Computed values

a short-circuited metal-insulator-metal stack (metal: Mo(110), insulator: wurtzite Al₀.₆₇Sc₀.₃₃N(0001)) (8 cation planes thick, ordered alloy with zigzag chains of the rarer cation, bcc Mo strained to fit the film, single domain, with Ti in place of the metal of the electrode's first plane at its top interface) was studied in LDA on r2SCAN+rVV10 geometries (remark: not checked against measurements; an interface reacted), where its interface-averaged electron Schottky barrier in the up-polarized state minus that in the down-polarized state equals -0.05 eV.
Within PBEsol ΔSCF on r2SCAN+rVV10 geometries, a C atom (in C2H6N; bonded to 3 H and N; one of 2 alike) of the adsorbed product of the step Hf(NMe2)4 → Hf(NMe2)3* + NMe2* on bare GaN (10-10) substrate (coverage 1.01 × 10¹⁴ cm⁻²) (remark: not checked against measurements; the product may have lower forms) is found to have a core-level C 1s binding-energy shift relative to C bonded to 3 H and N in gaseous Hf(NMe2)4, a mean over 8 such atoms of -0.56 eV.
the reaction Sc(N(CH3)2)3(g) + 1/3 Si3H8(g) → ScSi(s) + 3 CH3NCH2(g) + 17/6 H2(g) was studied in optB88-vdW//rev-vdW-DF2 (remark: this method missed its lab check, putting depositions too far uphill), where its electronic energy of reaction equals 2.72 eV, its Δ_rG at 200 °C, p_i = 1 bar for every gas equals -0.55 eV, its Δ_rG at 300 °C, p_i = 1 bar for every gas equals -1.12 eV and its Δ_rG at 400 °C, p_i = 1 bar for every gas equals -1.70 eV.
Within rev-vdW-DF2, Si₂H₆* → SiH₃SiH₂* + H* on Cl-precovered Co/Si-terminated CoSi(100) (8.5 Cl/nm²) (cell cross-section 1.17 nm^2) (remark: this method missed its lab check on clean surfaces' barriers; the surface itself rearranges; it may split as it lands; the layer rearranges into a higher form than its reference, and a lower one may exist) is found to have an activation energy from the adsorbed reactant of 1.12 eV.
Vanadium (V, which isn't a vacancy) on Ti's site in tetragonal SrTiO3 (I4/mcm) (charge -1, spin 1, about C1 symmetry, nucleus: O with 1 Ti at 1.84 Å, 1 V at 2.03 Å and 2 Sr at 2.67 to 2.69 Å, 2.03 Å from the atom with the most spin) was studied in HSE06 (remark: some of the distortion may be the host's own), where its isotropic part of the ¹⁷O hyperfine tensor equals 4.11 MHz, its ¹⁷O dipolar hyperfine coupling T (A∥ = a_iso + 2T) equals 0.36 MHz, its ¹⁷O C_Q equals -0.92 MHz, its η_EFG equals 0.04, its local spin population from Voronoi analysis equals 0.025 electrons and its integrated s spin density inside the atomic PAW sphere equals -0.001 electrons.
Mo in an interstitial position in MgSe₂Zn (P-4m2) (alloy with ordered site occupancies) was studied in r2SCAN+rVV10 with HSE06 band edges (remark: a lower state may be missing; less sure for a partly filled d or f shell; an unsure finite-size correction; the host's gap may be too narrow), where its (3+/2+) level relative to the valence band maximum equals 0.84 eV and its (3+/2+) level's depth below the conduction band minimum equals 2.11 eV.
Within PW6B95-D3(BJ)//ωB97X-D3(BJ), PtF₆ + CH₃OH → Pt(CH₃O)F₅ + HF (gas-phase protonolysis) (remark: the same calculation in ωB97M-V missed its lab check on activation energies; strong spin-orbit coupling is left out) is found to have an enthalpy of the transition state at 298 K relative to the separated reactants for step 1 of 2 on the triplet pathway of -53.2 kJ mol⁻¹.
Within r2SCAN+rVV10, Sr₅Ti₄O₁₃ Ruddlesden–Popper phase, 2 Al_Ti + 1 V_O per 2 f.u. (lowest-energy configuration found, zero stress, space group C2) (remark: not checked against measurements) is found to have an effective number of nearest neighbors around Ti of 5.9, a largest deviation of Ti from its ideal lattice site of 0.09 Å, a mean Al–X distance (X = bonded atom) of 1.855 Å, a d_min of Al bonds of 1.770 Å, an effective number of nearest neighbors around Al of 4.9 and a largest deviation of Al from its ideal lattice site of 0.26 Å.
Within r²SCAN, titanium interstitial at the 90° Shockley partial in Si (silicon) (Fd-3m) (Burgers vector 1/6⟨112⟩, line along ⟨110⟩, glide plane (111), core structure: glide set, with the single-period reconstruction, one defect per 15.4 Å of line) (remark: not checked against measurements) is found to have a (+1/0) transition level above the bulk valence band maximum for the defect at the dislocation core of 0.44 eV and a +1/0 charge-state transition energy in the bulk crystal, away from the dislocation, referenced to the bulk valence band edge of 0.69 eV.
Within r2SCAN on r2SCAN+rVV10 geometries, a C atom (in C8H13Pt; bonded to 3 H and Pt) of reacted Pt(MeCp)Me3 (split into C8H13Pt (on Ta) and CH3 (on Ta)) on bare Ta(110) (coverage 0.81 per nm²) (remark: other products may be lower) is found to have a Q_Bader of C (ground state) of -0.17 e, a Bader charge on core-ionised C, counting the hole's positive charge of -1.09 e and a ΔN_Bader of the adsorbate (core-hole state minus ground state, overestimates charge transfer) of 0.80.
Within HSE06 on r2SCAN geometries, an O atom (bonded to 1 Ga and 2 Zn; 3.40 Å from the defect) at an O vacancy with one H 2.6 Å away (charge -1; as H on metal; the missing O was bonded to 3 Ga; the metals nearest to the vacant site are Ga at 1.4 Å, Ga at 1.6 Å, Ga at 2.2 Å, Ga at 3.4 Å and Zn at 3.4 Å) in amorphous Ga-Zn oxide (Ga:Zn = 2:1) (remark: such values missed their lab check; a learned potential made the glass; metals trap two of the electrons) is found to have a ¹⁷O quadrupole coupling C_Q (eQV_zz/h) of -4.04 MHz.
Within RPBE//rev-vdW-DF2, the reaction TiCpCl3* + SiH3* → TiCpCl2* + SiH3Cl* on Si/Ti-terminated C54-TiSi2(131) (axes a < b < c) (remark: a much lower path may exist) is found to have an activation barrier from reactants adsorbed at infinite separation of 1.80 eV.